gaseous Si(vinyl)F2, name: difluoro(vinyl)silicon; r2SCAN-D4//ωB97X-D3(BJ) (remark: not checked against measurements); vertical ionization potential: 8.78 eV; adiabatic IP: 7.56 eV; vertical electron affinity (VEA): 0.93 eV; adiabatic EA: 1.54 eV; vertical photodetachment energy of the anion: 2.20 eV
gaseous SnH3, name: tin trihydride; ωB97M-V//ωB97X-D3(BJ) (remark: not checked against measurements); vertical ionization potential: 8.34 eV; adiabatic IP: 7.56 eV; vertical electron affinity (VEA): 1.29 eV; adiabatic EA: 1.86 eV; vertical photodetachment energy of the anion: 2.30 eV
gaseous Co(EtCp), name: (ethylcyclopentadienyl)cobalt; r2SCAN-D4//ωB97X-D3(BJ); vertical ionization potential: 6.49 eV; adiabatic IP: 6.44 eV
gaseous GeO, name: germanium monoxide; CCSD(T)//ωB97X-D3(BJ); vertical ionization potential: 11.24 eV
gaseous InH(NH2)2, name: diamidohydridoindium; CCSD(T)//ωB97X-D3(BJ) (remark: not checked against measurements); vertical ionization potential: 8.96 eV; adiabatic IP: 8.48 eV; adiabatic EA: 0.33 eV; vertical photodetachment energy of the anion: 1.10 eV
gaseous GeCl(OH)3, name: chlorotrihydroxygermane; B2GP-PLYP-D3(BJ)//ωB97X-D3(BJ) (remark: not checked against measurements); vertical ionization potential: 11.96 eV; adiabatic IP: 11.08 eV; adiabatic EA: 0.79 eV; vertical photodetachment energy of the anion: 3.14 eV
gaseous MoCl3(NEtMe), name: trichloro(ethylmethylamido)molybdenum; B2GP-PLYP-D3(BJ)//ωB97X-D3(BJ) (remark: not checked against measurements; spin-contaminated); vertical ionization potential: 7.99 eV; adiabatic IP: 7.42 eV
gaseous WBr, name: tungsten monobromide; r2SCAN-D4//ωB97X-D3(BJ) (remark: not checked against measurements; includes a large, rough spin-orbit shift); vertical ionization potential: 7.99 eV; adiabatic IP: 7.84 eV; vertical electron affinity (VEA): 1.30 eV